Task: estimate the HSE06 result for Zr2InN [P63/mmc, hexagonal].
Answer: N(E) within ~0.4 eV of EF 0.327 states/eV per atom

Task: estimate the EAM (force field) result for Ag5Pd3 [C2/m, monoclinic].
Answer: G_VRH 36.75 GPa, Young's modulus E in the Hill approximation 100.3 GPa, highest Γ-point phonon frequency of the simulation cell 190.1 cm^-1, mixing energy relative to Ag and Pd in the P63/mmc structure 66.97 meV atom⁻¹, Poisson's ratio (Hill) 0.364 and longitudinal acoustic velocity (polycrystalline average) 3.939 km/s

Task: estimate the r2SCAN+D3(BJ) result for a nanosheet of Bi5SbSe2Te7 [Cm, monoclinic] (1 layer).
Answer: formation energy per atom -0.23 eV atom⁻¹

Q: What does LDA give for Sc8Hf2Zr [P-1, triclinic]?
A: The N(E) within ~0.4 eV of EF is 1.607 states/eV per atom.

Q: What does MACE-MPA-0 (machine-learned potential) give for Co2PtNiCu4 [P3m1, trigonal]?
A: The minimum optical phonon frequency ω_min at the Γ point (imaginary modes negative) is 35.59 cm^-1.

Q: What does HSE06+D3(BJ) give for CaC12 [P6/mmm, hexagonal]?
A: The N(E) within ~0.4 eV of EF is 0.155 states/eV per atom.

Task: estimate the r2SCAN result for a neutral Cu vacancy (site 3 of 3) in AgCu7 [Cmmm] (32-atom cell).
Answer: mean radial displacement of the defect's first coordination shell (positive outward) -0.025 Å and max. displacement of host atoms 0.198 Å

Q: What does rev-vdW-DF2 give for α-tin monoxide?
A: The N(E) within ~0.4 eV of EF is 0.039 states/eV per atom.

Task: estimate the PBEsol result for Li_Zn (site 3 of 5) in CdZn5Se3Te3 [Cm, monoclinic] (1 in 15).
Answer: substitution energy E_sub -0.29 eV

Q: What does r2SCAN+D3(BJ)-ATM give for Zr_Cu× in Zr2CuP [Amm2, orthorhombic] (28-atom cell, from the pure elements)?
A: The formation energy is 2.19 eV.

Task: estimate the r2SCAN result for Mo substituting for Si (site 1 of 3) in 6H-SiC [P63mc] (4.17% Mo).
Answer: total spin moment per cell 2 μ_B

Task: estimate the PBEsol+D3 result for tin dioxide [P-3m1, trigonal] (remark: doubtful).
Answer: hole eff. mass (directional harmonic avg.) 2.315 m₀

Task: estimate the PBEsol result for Cd4ZnSe2Te3(11-20) surface [R3m, rhombohedral] (4.4 Å film).
Answer: E_vac − E_CBM 3.53 eV

Q: What does PET-OMAD-S (machine-learned potential) give for HfZrTi6Ge4 [Amm2, orthorhombic]?
A: The compression modulus is 124 GPa.

Task: estimate the G0W0+BSE result for Zr2SiGeO8 [I-4m2, tetragonal].
Answer: binding energy of the lowest zero-momentum exciton 0.989 eV, spectral position of the lowest-energy bright exciton 6.150 eV and refractive index at 589 nm including excitonic effects 1.980

Task: estimate the r2SCAN result for a neutral Pt-on-Hf antisite in Hf2PtSi2 [P4/mbm] (40-atom cell).
Answer: max. displacement of host atoms 0.113 Å

Q: What does vdW-DF2 give for HfZr3In4N8 [I4mm, tetragonal]?
A: The N(E) within ~0.4 eV of EF is 0.199 states/eV per atom.

Task: estimate the PBEsol result for SrY3In2 [Pmc21, orthorhombic] (remark: without LO-TO splitting).
Answer: highest phonon wavenumber at q = 0 (without LO–TO splitting) 177 cm^-1

Q: What does LDA give for CaRhGeSi2 [I4mm, tetragonal]?
A: The N(E) within ~0.4 eV of EF is 0.376 states/eV per atom.

Q: What does LDA give for Sr2CaBN3 [P4/mmm, tetragonal] (remark: doubtful)?
A: The hole eff. mass (directional harmonic avg.) is 0.612 m₀.

Task: estimate the HSE12s result for RbKSc2As2O(100) surface [I4mm, tetragonal] (8.7 Å film).
Answer: calculated minimum direct energy gap 0.507 eV

Q: What does PBEsol give for Fe2As2SbP [C2/m, monoclinic]?
A: The mean atomic volume is 15.2 A^3/atom.

Task: estimate the r2SCAN result for SiSn [Pmna].
Answer: N(E) within ~0.4 eV of EF 0.099 states/eV per atom

Task: estimate the SevenNet-0 (machine-learned potential) result for Lu2Sc2Cu4O4SeS3 [I4mm].
Answer: highest Γ-point phonon frequency of the simulation cell 588.5 cm^-1

Task: estimate the PBEsol result for Cs2K3NaI6 [Cm].
Answer: hole eff. mass (directional harmonic avg.) 1.109 m₀ and alloy formation enthalpy from the P-3m1 parent compounds CsK2I3 and CsNa2I3 4.690 meV atom⁻¹

Q: What does vdW-DF give for Na2ScSbSe4 [P2/m, monoclinic]?
A: The calculated band gap Eg is 1.41 eV.

Q: What does TASK give for a nanosheet of molybdenum ditelluride [P-6m2, hexagonal] (2 layers)?
A: The hole eff. mass (directional harmonic avg.) is 0.590 m₀.

Task: estimate the PET-OMat-S+D3(BJ) (machine-learned potential) result for Al4Se3S3 [Cm].
Answer: mean atomic volume 20.9 A^3/atom

Q: What does MS-PBEl give for YTi2Ru3(110) surface [P4/mmm, tetragonal] (8.8 Å film)?
A: The E_vac − EF is 3.90 eV.

Q: What does r2SCAN give for the (10-10) surface of Hf2VC3 [P-3m1] (10.9 Å film)?
A: The γ_surf is 3.13 J m-2.

Q: What does vdW-DF3-opt2 give for a neutral Hg interstitial in Cd5Hg3S4Se4 [R3m] (48-atom cell, from the pure elements) (remark: doubtful: it includes the strain energy of another functional's geometry)?
A: The formation energy is 1.87 eV.

Q: What does r2SCAN give for V_Ge× in Ba2Rh5Ge4 [Fmmm, orthorhombic] (33-atom cell)?
A: The N(E) within ~0.4 eV of EF is 0.370 states/eV per atom.